1. aq. Br2 oxidation of In(OH)2(H2O)-PH2 (In-P bond, InP cluster model), 3 additional explicit water molecules, 1 M etchant, stepwise oxidation: ωB97M-V/SMD//B3LYP-D4 (remark: this method missed its lab check; no saddle was found, so a constrained structure stands in for it; in ωB97M-V/SMD it lies below a neighboring minimum, so is no barrier from that side; includes the metal's uptake of water; the metal may hold too few waters) Gibbs energy of the second transition state relative to the separated reactants (P-Br forms, 25 °C) -167.9 kJ/mol
2. wurtzite AlN (space group P63mc), Ge on Al's site next to Mg on Al's site, charge -1, spin 1/2, about C1 symmetry, nucleus: Mg with 4 N at 2.02 to 2.06 Å, part of the defect, 3.24 Å from the atom with the most spin: r²SCAN on HSE06 geometries (remark: this charge is never the stable one; the isotropic part lacks core polarization) isotropic ²⁵Mg hyperfine coupling a -0.01 MHz, axial ²⁵Mg hyperfine coupling b (A∥ = a + 2b) -0.06 MHz
3. Rh (space group Fm-3m, cubic), brittle cleavage along a (111) sheet of Zn solutes occupying Rh lattice sites, Γ_Zn = 4.0 nm⁻² (1 per 4 primitive 2D cells), cell charge q = 0, cut between atomic planes spaced by 2.19 Å, post-cleavage state with Zn on the geometry-optimized surface: r²SCAN (remark: r2SCAN probably overstates the clean faces' magnetism) work function (of the face with Zn) 4.96 eV
4. gaseous InEt2Cl, name: chlorodiethylindium: binary-encounter-Bethe (BEB) theory on G0W0 levels//ωB97X-D3(BJ) (remark: not checked against measurements) electron-impact ionization rate coefficient (Maxwellian electrons, kT = 2 eV) 5.4e-16 m³/s, electron-impact ionization rate coefficient (Maxwellian electrons, kT = 3 eV) 4.5e-15 m³/s, electron-impact ionization rate coefficient (Maxwellian electrons, kT = 5 eV) 2.9e-14 m³/s, electron-impact ionization rate coefficient (Maxwellian electrons, kT = 10 eV) 1.5e-13 m³/s
5. diamond-cubic Ge, complex formed by a substitutional Al atom and the vacancy (Al_Ge–Vac_Ge), global-minimum configuration found for each charge state: HSE relaxation volume (charge -2, Fermi level at the valence band top) -27.1 Å³, relaxation volume (charge -2, Fermi level at the conduction band bottom) -43.3 Å³, slope of the formation energy with tensile biaxial strain in the (001) plane (charge -2, Fermi level at the valence band top, minimum over orientations) 135 meV/%, slope of the formation energy with tensile biaxial strain in the (001) plane (charge -2, Fermi level at the valence band top, maximum over orientations) 171 meV/%, slope of the formation energy with tensile strain under uniaxial stress along [110] (charge -2, Fermi level at the valence band top, minimum over orientations) -18 meV/%, slope of the formation energy with tensile strain under uniaxial stress along [110] (charge -2, Fermi level at the valence band top, maximum over orientations) 150 meV/%
6. gaseous RuHCl(PF3)4: ωB97X-D3(BJ) dipole moment 2.97 D
7. clean amorphous Al2O3 surface, F atom (in F5W; bonded to W; one of 3 alike) of reacted WF6 (split into F5W (on Al and O) and F (on Al)), coverage 0.90 × 10¹⁴ cm⁻²: r²SCAN+rVV10 (remark: one small patch, and a learned potential made the glass; other products may be lower) bond length F-W 1.84 Å, height above the adsorbate-free surface's top heavy atom 2.0 Å
8. amorphous Ga-Zn oxide (Ga:Zn = 1:5), Ga atom (with a share of the trapped electrons; neighbours O at 1.86, 1.90 and 1.92 Å; nearest metal Ga at 2.55 Å; 1.46 Å from the defect) at an O vacancy (charge 0; the missing O was bonded to 2 Ga and 1 Zn; nearest metals Ga at 1.5 Å, Ga at 1.5 Å, Zn at 2.1 Å, Zn at 3.0 Å and Zn at 3.4 Å): r²SCAN ΔSCF (remark: not checked against measurements; a learned potential made the glass) core-level Ga 2p binding-energy shift (relative to its element's mean in the defect-free film) -0.12 eV
9. Hf-O hydrolysis step in acidic wet etching of HfO2 (modeled by the Hf(OH)3-OHf(OH)3 cluster) with aqueous H3O⁺, 1 M etchant, +6 explicit H2O, hydrolytic cleavage: ωB97M-V/C-PCM//B3LYP-D4 (remark: this method missed its lab check; includes the metal's uptake of water; the metal may hold too few waters; forms with a further bridge, which can be much lower, were left out) Gibbs energy of the reactant complex relative to the separated reactants (25 °C) -209.3 kJ/mol, Gibbs energy of the transition state relative to the separated reactants (Hf-O breaks, 25 °C) -128.6 kJ/mol, Gibbs energy of the product complex relative to the separated reactants (25 °C) -166.6 kJ/mol
10. amorphous SiO_x network with stoichiometry x = 1.75 (represented by Si40O70), reaction Si-O + HBr → Si-Br + H-O of one molecule with one Si-O bond, at one 1.63 Å bond picked for a low transition state, with the attacked Si bonded to 3 O and 1 Si, and the leaving O to 2 Si at an angle of 129° to the bond, in the product: r²SCAN+rVV10 (remark: the glass is a bond-switching model) distance from the attacked Si to the leaving O 2.47 Å, distance from the attacked Si to the molecule's Br 2.25 Å, distance from the molecule's Br to the transferred H 3.23 Å, distance from the leaving O to the transferred H 0.98 Å
11. amorphous Si52N56H16 (a model of Si-rich SiN:H at 13 at.% H concentration), reaction Si-Si + HCl → Si-Cl + H-Si of one molecule with one Si-Si bond, for the bond that gave the lowest TS in the search: r²SCAN+rVV10 (remark: barely checked against measurements; the glass is a bond-switching model; probably about 0.2 eV too low, to judge by coupled cluster on molecules; the molecule may have easier ways to react; the attacked bond doesn't fully break; a higher saddle may lie on the way) activation barrier (from the molecule's lowest state beside the bond) 1.24 eV
12. amorphous HfO2 with 6.7 OH per nm², Cl atom (bonded to Hf of the surface) of reacted WCl6 (split into Cl5W (on Hf and O) and Cl (on Hf)), coverage 0.84 per nm²: r²SCAN ΔSCF on r²SCAN+rVV10 geometries (remark: its lab check passed, but had no case like this; one small patch, and a learned potential made the glass; other products may be lower) core-level Cl 2p3/2 binding energy (from the vacuum level of the adsorbate-free surface, calibrated to one measured line) 202.58 eV
13. rhombohedral Bi2Te3 (space group R-3m, rhombohedral), Bi-site vanadium, chemical potentials referenced to the elemental phases: rev-vdW-DF2 with HSE06 band edges (remark: not checked against measurements) formation energy with Fermi level in mid gap 0.57 eV, most stable charge with Fermi level in mid gap 0.00 e
14. Ni_i in amorphous Y2Si2O7, q = 0, ensemble mean over amorphous models, lowest-energy site in each: r²SCAN (remark: a learned potential made the glass) Bader charge of Ni 0.14 e, net spin moment 0.0 μB
15. heavily Sb-doped In2O3 (Ia-3) with 3.12% substitution on the In sublattice (9.5×10²⁰ cm⁻³), charge-neutral periodic doping, site bonded to 6 oxygen atoms, cell fixed to the undoped r2SCAN lattice, dopant site symmetry -3, no spin-orbit interaction: HSE06 on r²SCAN geometries (remark: this method missed its lab check; another form is close in energy, and other methods may prefer it) calculated change in the band gap (undoped host with as many electrons in jellium) -0.215 eV, rise of the absorption edge (undoped host with as many electrons in jellium) 1.595 eV, optical effective mass (undoped host with as many electrons in jellium) 0.426 m_e, unscreened plasma energy (undoped host with as many electrons in jellium) 2.48 eV
16. MoOI4* → MoI4* + O* on the Si-terminated Mo5Si3(110) surface: rev-vdW-DF2 (remark: this method missed its lab check; the barrier may be far too high, as the path may not begin at the reactant's lowest pose) activation barrier from the adsorbed reactant 0.82 eV, energy of the transition state relative to the gas-phase reactant -3.76 eV